| Compound | Space group | System | Theory | Result |
|---|---|---|---|---|
| scandium indium telluride ScInTe2 | R-3m, no. 166 | (10-17) facet | DFT (r2SCAN) | surface energy σ 0.26 J/m2 |
| GaTeI | Pnnm | (010) surface | r2SCAN+rVV10 | surface energy σ 0.11 J/m2 |
| FeNi4Zn3 | P4/mmm | - | DFT (r2SCAN) | K0 165 GPa |
| MgZn4Te5 | P3m1 | Sb on Te's site | the study of a defect (r2SCAN+rVV10, against HSE06's band edges, with one trapped carrier's self-interaction removed) | ΔEf of the defect at midgap under optimal growth conditions for its formation 0.10 eV |
| barium platinum phosphide BaPt2P3 | P21/c, no. 14 | - | hybrid DFT (HSE06) | computed bandgap 0.47 eV |
| hafnium germanide Hf2Ge | I4/mcm, no. 140 | - | DFT (PBEsol) | K0 143 GPa |
| HfFe6Ga6 | Immm | - | DFT (r2SCAN) | total magnetic moment per atom 1.07 μB/atom |
| barium lanthanum zinc oxide BaLa2ZnO5 | I4/mcm, no. 140 | neutral O-site vacancy, O-rich chemical potentials | DFT (r2SCAN) | ΔEf 5.31 eV |